According to r2SCAN, Pr₃TiSb₅ (space group P6₃/mcm) has a superconducting temperature at other mu star without 4f moments (0.10) of 0.73 K and a superconducting temperature at other mu star without 4f moments (0.16) of 0.13 K.